## clean (100)-oriented MgO surface, B atom (in B2H6; bonded to 3 H, and to O and 2 Mg of the surface) of reacted B2H6 (rearranged), coverage 0.71 per nm²
r²SCAN+rVV10 results
remark: other products may be lower
min. B-H bond distance: 1.23 angstrom
maximum B–H bond length: 1.33 angstrom
d(B–O_surf): 1.46 angstrom
d(B–Mg_surf): 2.49 angstrom
vertical position with respect to the top non-H surface atom prior to adsorption: 1.6 angstrom